When AgKRbF6 in Cm, #8 is calculated with DFT (r2SCAN), the rms displacement at 298 K (Rb, a) is 0.127 Å, the rms displacement at 298 K (Rb, b) is 0.125 Å, the rms displacement at 298 K (Rb, c) is 0.132 Å, the rms displacement at 298 K (K, a) is 0.155 Å, the rms displacement at 298 K (K, b) is 0.153 Å and the rms displacement at 298 K (K, c) is 0.167 Å.
We ran DFT (r2SCAN) on CuYBaS3 in Cmcm, #63 and found that its rms displacement at 298 K (Ba, a) is 0.086 Å, its rms displacement at 298 K (Ba, b) is 0.098 Å, its rms displacement at 298 K (Ba, c) is 0.137 Å, its rms displacement at 298 K (Y, a) is 0.081 Å, its rms displacement at 298 K (Y, b) is 0.094 Å and its rms displacement at 298 K (Y, c) is 0.080 Å.
When Al2Si4O12 in P-1, #2 is calculated with r²SCAN+rVV10, the rms displacement at 298 K (Al, a) is 0.071 Å, the rms displacement at 298 K (Al, b) is 0.067 Å, the rms displacement at 298 K (Al, c) is 0.073 Å, the rms displacement at 298 K (Si, a) is 0.070 Å, the rms displacement at 298 K (Si, b) is 0.065 Å and the rms displacement at 298 K (Si, c) is 0.071 Å.
We ran DFT (r2SCAN) on GdCuS2 in P21/c and found that its rms displacement at 298 K (S, a) is 0.086 Å, its rms displacement at 298 K (S, b) is 0.081 Å and its rms displacement at 298 K (S, c) is 0.084 Å.